Simulation summary

| Compound | Space group | Theory | E_f [eV/atom] |
|---|---|---|---|
| CrSr3N3 | P6_3/m | r²SCAN | -0.98 |
| Cs3Hg2Cl7 | Pmm2 | HSE06 | -1.44 |
| CrAgF5 | C2/c | r2SCAN+U | -2.28 |
| HgTeI6 | P1 | PBE | -0.17 |